DFT results

compound  symmetry  method  mean atomic volume [Å3/atom]
Cd2SSe  R-3m  PBE+D3  21.7